DFT results

According to LDA, orthorhombic TaNb₃Ir₅ in Imm2 (remark: doubtful: it includes the strain energy of another functional's geometry) has a mixing energy relative to Ta₄Ir₅ and Nb₄Ir₅ in the I4/mmm structure of 1.388 meV atom⁻¹.